DFT results

Al1 Ga1 In2 S6 (P1, No. 1), with the lattice vectors of In$_{2}$AlGaSe$_{6}$; DFT (PBEsol); static k value: 10.3